With PET-OMat-S (machine-learned potential), we obtain for NaAlTe2 (P-3m1) a cell volume per atom of 27.6 A^3/atom.
With r²SCAN+rVV10, we obtain for ordered In0.625Ga0.375N (Cm) a cell volume per atom of 13.8 A^3/atom.